formula	system	method	remark	quadrupole coupling C_Q of ⁷¹Ga [MHz]
amorphous phase of In-Ga-Zn-O with 1:1:2 cation stoichiometry	Ga atom (bonded to 4 O; 3.60 Å from the defect) at interstitial H (charge +1; as a hydroxyl; nearest metals Ga at 2.3 Å, Zn at 2.4 Å, Ga at 2.7 Å, Zn at 2.9 Å and Ga at 3.6 Å)	LAK on r2SCAN geometries	such values missed their lab check; a learned potential made the glass	-16.2
InGaZnO4 (amorphous, low density, 5.24 g/cm³)	Ga atom (bonded to 5 O; to 4 O without the defect; 2.40 Å from the defect) at interstitial H (charge -1; as a hydroxyl; nearest metals Ga at 2.4 Å, Zn at 2.8 Å, In at 2.9 Å, Ga at 3.0 Å and Ga at 3.2 Å)	LAK on r2SCAN geometries	such values missed their lab check; a learned potential made the glass; it may ionize in a larger cell; metals trap two of the electrons, and in HSE06 such forms are almost never as stable as charge +1; includes a lasting rearrangement of the glass	-19.8